First-principles data

When Ba2SnSiS6 (C2) is calculated with LDA (VWN) (remark: doubtful: it includes the strain energy of another functional's geometry), the energy of mixing from BaSiS3 and BaSnS3 in the C2/m structure is 19.92 meV/atom.